Simulation summary

Compound	Symmetry	Functional	Bulk modulus B0 [GPa]
Ti2TaC3	Immm	r2SCAN	289